BaCaMg2Ni in P4/mmm was studied in r²SCAN, where its spectral width of the indefinite-permittivity range equals 0.00 eV and its mean imaginary part of the interband dielectric function from 800 to 2500 nm equals 18.
MgNi2Zn in P4/mmm, #123 was studied in r²SCAN, where its spectral width of the indefinite-permittivity range equals 0.00 eV and its mean imaginary part of the interband dielectric function from 800 to 2500 nm equals 37.
Within r²SCAN, Y2Zn2Ga in Cmmm is found to have a spectral width of the indefinite-permittivity range of 0.00 eV and a mean imaginary part of the interband dielectric function from 800 to 2500 nm of 26.
HgSnBi2 in R-3m, #166 was studied in r2SCAN+rVV10, where its spectral width of the indefinite-permittivity range equals 0.00 eV and its mean imaginary part of the interband dielectric function from 800 to 2500 nm equals 56.
Within r²SCAN, LaYPt2Si2 in P-3m1, #164 is found to have a spectral width of the indefinite-permittivity range of 0.00 eV and a mean imaginary part of the interband dielectric function from 800 to 2500 nm of 33.
Within r²SCAN, PdPt2Al2 in P4/mbm, #127 is found to have a spectral width of the indefinite-permittivity range of 0.00 eV and a mean imaginary part of the interband dielectric function from 800 to 2500 nm of 29.
La2Y2O in P4/mmm, #123 was studied in r2SCAN+rVV10, where its spectral width of the indefinite-permittivity range equals 0.00 eV and its mean imaginary part of the interband dielectric function from 800 to 2500 nm equals 37.
La2Pt5Ga4 in Fmmm, #69 was studied in r²SCAN, where its spectral width of the indefinite-permittivity range equals 0.00 eV and its mean imaginary part of the interband dielectric function from 800 to 2500 nm equals 40.